According to TM, L12 trititanium aluminide (remark: doubtful: it includes the strain energy of another functional's geometry) has a ΔE (vs. P63/mmc phase) of 23.95 meV atom⁻¹.
At the HSE06 hybrid DFT level, V2CGe [R3m] (remark: doubtful: it includes the strain energy of another functional's geometry) shows a ΔE (vs. P63/mmc phase) of 32.89 meV atom⁻¹.
According to HSE06 hybrid DFT, delafossite copper gallium oxide (remark: doubtful: it includes the strain energy of another functional's geometry) has a ΔE (vs. P63/mmc phase) of -0.04 meV atom⁻¹.
At the MACE-MPA-0 (machine-learned potential) level, orthorhombic V-Ir compound VIr3 [Pmmn, orthorhombic] shows a ΔE (vs. P63/mmc phase) of 55.47 meV atom⁻¹.
According to LDA (VWN), AuSn [Pm-3m] (remark: doubtful: it includes the strain energy of another functional's geometry) has a ΔE (vs. P63/mmc phase) of 182.3 meV atom⁻¹.
According to SevenNet-0 (machine-learned potential), hexagonal zirconium monoarsenide (ZrAs) [P63/mmc, hexagonal] (started as NiAs type) has a ΔE (vs. P63/mmc phase) of -1.32 meV atom⁻¹.
According to PET-OMat-S (machine-learned potential), L12 yttrium trialuminide [Pm-3m, cubic] has a ΔE (vs. P63/mmc phase) of 27.27 meV atom⁻¹.
According to HSEsol, Ti2InN [R3m] (remark: doubtful: it includes the strain energy of another functional's geometry) has a ΔE (vs. P63/mmc phase) of 25.35 meV atom⁻¹.
According to LDA (VWN), hexagonal scandium monoselenide (ScSe) [P-6m2, hexagonal] (remark: doubtful: it includes the strain energy of another functional's geometry) has a ΔE (vs. P63/mmc phase) of 113.7 meV atom⁻¹.
According to r²SCAN+rVV10, zinc-blende boron nitride has a ΔE (vs. P63/mmc phase) of 24.71 meV atom⁻¹.
According to HSE06 hybrid DFT, MoRu3 [Pmmn] (remark: doubtful: it includes the strain energy of another functional's geometry) has a ΔE (vs. P63/mmc phase) of 14.81 meV atom⁻¹.
According to OFR2, tetragonal SrPtAs (strontium platinum arsenide) [I41md, tetragonal] (remark: doubtful: it includes the strain energy of another functional's geometry) has a ΔE (vs. P63/mmc phase) of -13.28 meV atom⁻¹.
According to HISS, tetragonal Nb-Au-Al compound NbAuAl [I4mm, tetragonal] (remark: doubtful: it includes the strain energy of another functional's geometry) has a ΔE (vs. P63/mmc phase) of -22.38 meV atom⁻¹.
At the WC level, SnCu [R-3m] (remark: doubtful: it includes the strain energy of another functional's geometry) shows a ΔE (vs. P63/mmc phase) of 183.2 meV atom⁻¹.
At the r2SCAN meta-GGA level, zinc-blende magnesium oxide shows a ΔE (vs. P63/mmc phase) of 90.35 meV atom⁻¹.
At the HSE06 hybrid DFT level, rhombohedral Hf2GaC (hafnium gallium carbide) [R3m, rhombohedral] (remark: doubtful: it includes the strain energy of another functional's geometry) shows a ΔE (vs. P63/mmc phase) of 37.74 meV atom⁻¹.